Calculated properties

A surface Ru atom (bonded to 9 Ru, and to Ru of the adsorbate; level with the adsorbate-free surface's top heavy atom) beside intact adsorbed RuO4 on clean Ru(0001) surface (surface coverage 0.99 nm⁻²) was studied in PBEsol ΔSCF on r2SCAN+rVV10 geometries (remark: its lab check passed, but had no case like this; partly dissociated, with a bond stretched by over 18%; at best metastable, as a reacted form is lower), where its Ru 3d5/2 binding energy (referenced to the Fermi level, calibrated to one measured line) equals 279.67 eV and its Ru 3d5/2 BE shift from the substrate signal equals -0.33 eV.
Within r2SCAN ΔSCF on r2SCAN+rVV10 geometries, a surface Ru atom (bonded to 6 Al and 4 Ru, and to N and Si of the adsorbate; 0.2 Å above the adsorbate-free surface's top heavy atom; one of 2 alike) beside intact adsorbed SiH2(NMe2)2 on clean (110)-oriented RuAl surface (surface coverage 1.00 nm⁻²) (remark: its lab check passed, but had no case like this; its calibration, in a metal, may not carry over; at best metastable, as a reacted form is lower) is found to have a Ru 3d5/2 binding energy (referenced to the Fermi level, calibrated to one measured line) of 279.02 eV.